AgIn₅ (P4/mmm), Mg_In defect (site 3 of 3), 1 in 20 by vdW-DF2 (remark: doubtful: it includes the strain energy of another functional's geometry) → energy of substitution -0.34 eV
titanite-type CaGe₂O₅ (C2/c), Cr_Ge defect (6-fold site), 1 in 8 by r2SCAN meta-GGA → energy of substitution -0.92 eV
Sn₅Ge₅Si₂ (P3m1), P_Ge defect (site 1 of 5), 1 in 15 by r2SCAN meta-GGA (remark: doubtful) → energy of substitution 0.30 eV
Pd₂AgSn₄ (R3̄m), Sb_Sn defect (10-fold site), 1 in 16 by DFT (PBEsol) → energy of substitution 0.24 eV
CaMnIn₄S₈ (R3m), Ga_In defect (4-fold site), 1 in 8 by DFT (PBEsol) (remark: not the ground state) → energy of substitution 0.21 eV
Ga₃AlP₄ (C222₁), Zn_Ga defect (site 1 of 2), 1 in 12 by r2SCAN meta-GGA (remark: doubtful) → energy of substitution 1.06 eV
In₂GaAlSb₄ (P4̄m2), B_Ga defect, 1 in 4 by r2SCAN+D4 → energy of substitution 2.11 eV
rock-salt indium phosphide (Fm3̄m), Si_In defect, 1 in 16 by MACE-MPA-0 (machine-learned potential) → energy of substitution 0.00 eV
LiAuP₂ (C2/m), Zn_Au defect, 1 in 12 by r2SCAN meta-GGA (remark: doubtful) → energy of substitution 0.77 eV
Zr₃Cu₄Si₄ (C2/m), Hf_Zr defect (12-fold site), 1 in 9 by DFT (PBEsol) → energy of substitution 0.27 eV
Mg₂Mo₃O₈ (P6₃mc), Si_Mg defect (4-fold site), 1 in 4 by DFT (PBEsol) (remark: doubtful: this method may have relaxed the cell to another structure than the given one) → energy of substitution 0.97 eV
Li₂CuAs (P3̄m1), Zn_Li defect, 1 in 36 by r2SCAN+SOC (remark: doubtful: it includes the strain energy of another functional's geometry) → energy of substitution 1.79 eV